Calculated properties

Task: estimate the SCAN+rVV10 result for Co2NiGa in P4/mmm (remark: doubtful: it includes the strain energy of another functional's geometry).
Answer: ΔE_mix vs. Pm-3m Co3Ga and Pm-3m Ni3Ga -10.55 meV atom⁻¹

Q: What does SCAN give for CoNi2Ga in P4/mmm (remark: doubtful: it includes the strain energy of another functional's geometry)?
A: The ΔE_mix vs. Pm-3m Co3Ga and Pm-3m Ni3Ga is -30.17 meV atom⁻¹.